With transition-state theory on RPBE with PBEsol's prefactor, we obtain for an isolated Zn atom adsorbed at the B-type ledge of Rh(111) (triangular microfacet geometry) (remark: the same calculation in r2SCAN+rVV10 missed its lab check on barriers; only a scale, as the barrier is under 3 kT) a k_terrace per path for hopping (T = 100 °C) of 1.3e+11 s⁻¹, a k_terrace per path for hopping (T = 250 °C) of 2.8e+11 s⁻¹ and a k_terrace per path for hopping (T = 400 °C) of 4.4e+11 s⁻¹.